First-principles data

ScAg2 (space group I4/mmm) by PBEsol -> phonon-limited resistivity at 300 K 9.3 μΩ cm
tetragonal Nb2Se (space group P4/nmm) by r2SCAN -> net magnetic moment 0.00 μB/atom
Mn4Se3S (space group R-3m) by r2SCAN+rVV10 -> largest atomic moment 4.33 μB, magnetisation 0.00 T, lead of parallel spins over the best other order -108 meV per magnetic atom
trigonal Mg2P2Se6 (space group P-31m) by HSE06 -> calculated band gap 2.78 eV